r2SCAN+rVV10 run on α-cristobalite SiO2(101) surface with 4.9 single silanol groups per nm², band of the Si-O stretch of OH bonded to Si (mixed with the motion of the slab's own bonds; 2 modes per cell) at the reacting site before the step O-HfI3* + H → O-HfI2* + HI (earlier: HfI4 binds at O-H and loses I as HI), lateral cell size 1.6 nm² finished: average length of the bonds undergoing the stretching vibration = 1.626 Å, Cartesian harmonic force constant k coupling the two atoms along their bond = 26.3 eV/Å², band composition (share of the assigned motion) = 71 %